Computed values

1. La5Ni8Cu4 [I-4m2]: DFT (r2SCAN) magnetic moment per atom 0.0 μ_B/atom
2. Ir3RhS6 [#7]: DFT (r2SCAN) magnetic moment per atom 0.0 μ_B/atom
3. Hg3CrO6 [P-1]: r2SCAN+rVV10 magnetic moment per atom 0.0 μ_B/atom
4. WCrRa2O6 [#139]: r2SCAN+U magnetic moment per atom 0.0 μ_B/atom
5. Ga8FeTi2 [#123]: DFT (r2SCAN) magnetic moment per atom 0.0 μ_B/atom
6. Li6NI2Cl [#225]: DFT (r2SCAN) magnetic moment per atom 0.0 μ_B/atom
7. TcVCl6 [#162]: r2SCAN+U magnetic moment per atom 0.0 μ_B/atom
8. PdRbTe [#129]: r2SCAN+rVV10 magnetic moment per atom 0.0 μ_B/atom
9. BiZnBa2N [#11]: r2SCAN+rVV10 magnetic moment per atom 0.0 μ_B/atom
10. Rb2OsO4 [Amm2]: DFT (r2SCAN) magnetic moment per atom 0.0 μ_B/atom
11. Pd2NiH [#164]: DFT (r2SCAN) magnetic moment per atom 0.0 μ_B/atom
12. Ba2Be2HfO6 [R-3m]: hybrid DFT (HSE06) magnetic moment per atom 0.0 μ_B/atom
13. ScFeC [P42/mmc]: DFT-PBE magnetic moment per atom 0.0 μ_B/atom
14. Tl2AgCuTe2 [P-4m2]: DFT (r2SCAN) magnetic moment per atom 0.0 μ_B/atom
15. P4O8 [C2/c]: DFT (r2SCAN) magnetic moment per atom 0.0 μ_B/atom
16. MoMnSr2O6 [#148]: r2SCAN+U magnetic moment per atom 0.0 μ_B/atom